Computed values

Compound; Case; Functional; Remark; ⁶⁹Ga isotropic hyperfine coupling [MHz]; Ga-69 dipolar hyperfine constant A_dip (A∥ = A_iso + 2A_dip) [MHz]
hexagonal gallium mononitride; Tc-for-Ga substitution, charge +1, spin 1/2, about Cs symmetry, nucleus: Ga with 4 N at 1.94 to 1.98 Å, 3.26 Å from the atom with the most spin; PBEsol on HSE06 geometries; the isotropic part lacks core polarization; 59.5; 5.07